DFT results

[HSE06 on r²SCAN+rVV10 geometries] substrate-free Hf0.5Zr0.5O2 film 7 cation layers thick, cut parallel to the (100) plane of the antipolar Pbca crystal, Miller indices referred to a 10.0 × 5.2 × 5.1 Å cell, alternating Hf and Zr planes, clean surface (remark: this method missed its lab check; the k-mesh can miss a band edge): E_vac − E_VBM(bulk) on the side with the higher vacuum level = 8.66 eV, ionisation energy from the bulk band edge (face with the lower vacuum level) = 8.53 eV
[r²SCAN+rVV10] freestanding ZrO2 membrane with (111) faces and 5 cation layers, derived from the polar oIII polymorph (Pca2_1), polar c axis, 1 O adsorbed as peroxide per 46 Å² cell on each surface (remark: the same calculation in HSE06 missed its lab check; it may have no barrier to the lower form; only metastable; the k-mesh can miss a band edge): ionization energy from the bulk VBM at the positive polar surface = 6.53 eV, ionization energy (IE) from the bulk VBM at the face with negative polarization charge = 8.40 eV